Calculated properties

According to r²SCAN, intrinsic part, bands filled at 300 K, HfGeTe (P4/nmm) has a SHC for spin along the spin-current direction (r2SCAN) of 52 ħ/e S/cm and a spin Hall conductivity (r2SCAN) of -290 ħ/e S/cm.
According to r²SCAN, intrinsic part, bands filled at 300 K, orthorhombic TaW2 (Fmmm, No. 69) has a SHC for spin along the spin-current direction (r2SCAN) of 162 ħ/e S/cm and a spin Hall conductivity (r2SCAN) of -987 ħ/e S/cm.
According to r²SCAN, intrinsic part, bands filled at 300 K, Ta2SbAs (P-6m2) has a SHC for spin along the spin-current direction (r2SCAN) of 64 ħ/e S/cm and a spin Hall conductivity (r2SCAN) of -289 ħ/e S/cm.
According to r²SCAN, intrinsic part, bands filled at 300 K, tetragonal Pa2PbC (P4/nmm, No. 129) has a SHC for spin along the spin-current direction (r2SCAN) of 173 ħ/e S/cm and a spin Hall conductivity (r2SCAN) of 338 ħ/e S/cm.
According to r²SCAN, intrinsic part, bands filled at 300 K, tetragonal Li4Tl3Pb (I4/mmm, No. 139) has a SHC for spin along the spin-current direction (r2SCAN) of 21 ħ/e S/cm and a spin Hall conductivity (r2SCAN) of 263 ħ/e S/cm.
According to r²SCAN, intrinsic part, bands filled at 300 K, tetragonal TiWN2 (P4/mmm, No. 123) has a SHC for spin along the spin-current direction (r2SCAN) of 193 ħ/e S/cm and a spin Hall conductivity (r2SCAN) of -222 ħ/e S/cm.
At the r²SCAN, intrinsic part, bands filled at 300 K level, tetragonal Ti2Re3Al2 (I4/mmm, No. 139) shows a SHC for spin along the spin-current direction (r2SCAN) of 271 ħ/e S/cm and a spin Hall conductivity (r2SCAN) of -85 ħ/e S/cm.
According to r²SCAN, intrinsic part, bands filled at 300 K, rhombohedral Pt2Se3 (R-3m, No. 166) has a SHC for spin along the spin-current direction (r2SCAN) of 57 ħ/e S/cm and a spin Hall conductivity (r2SCAN) of 14 ħ/e S/cm.
At the r²SCAN, intrinsic part, bands filled at 300 K level, trigonal silicon telluride (P-31m, No. 162) shows a SHC for spin along the spin-current direction (r2SCAN) of 30 ħ/e S/cm and a spin Hall conductivity (r2SCAN) of -4 ħ/e S/cm.
According to r²SCAN, intrinsic part, bands filled at 300 K, monoclinic Ti3W (P21/m, No. 11) has a SHC for spin along the spin-current direction (r2SCAN) of 238 ħ/e S/cm and a spin Hall conductivity (r2SCAN) of -124 ħ/e S/cm.
At the r²SCAN, intrinsic part, bands filled at 300 K level, tetragonal HfTaW2C (P4/mmm, No. 123) shows a SHC for spin along the spin-current direction (r2SCAN) of 450 ħ/e S/cm and a spin Hall conductivity (r2SCAN) of -889 ħ/e S/cm.
According to r²SCAN, intrinsic part, bands filled at 300 K, monoclinic PtAuInBi (P21/m, No. 11) has a SHC for spin along the spin-current direction (r2SCAN) of 207 ħ/e S/cm and a spin Hall conductivity (r2SCAN) of 291 ħ/e S/cm.